monoclinic C5Hf3W3 (Cm)
functional: PBEsol
mean density of states in a window of roughly ±0.4 eV centred on EF: 0.350 states/eV per atom

rhombohedral GaInNSb (R3m), (11-20)-oriented surface, 3.9 Å slab
functional: LDA
computed smallest valence-to-conduction band gap at the same k-point: 1.613 eV